Calculated properties

We ran r²SCAN on r²SCAN+rVV10 geometries on an interstitial O at the 180° domain wall on (010) in polar orthorhombic (Pca21) Hf0.5Zr0.5O2 (for a defect in the -2 charge state at (0.5, 0, 1) of the nonpolar parent cell, one per 53 Å² of wall, cation layers alternating along c, tetragonal distortion inverted, polar layers in registry, Pbca-like wall advancing as O moves through the cation plane) (remark: not checked against measurements) and found that its domain-wall motion barrier without the defect, for the same wall area is 0.774 eV.

When aluminum substituted on the hafnium site at the 180° domain wall on (110) in ferroelectric Pca2_1 HfO2 (with the tetragonal pattern reversed and the polar layers in register, charge -1, defect at (0, 0, 0) of the non-polar parent's cell, one defect per 73 Å² of wall, wall moving with oxygen crossing the cation plane) is calculated with PBEsol on r²SCAN+rVV10 geometries (remark: not checked against measurements; depends on the cell's width), the domain-wall motion barrier without the defect, for the same wall area is 0.276 eV.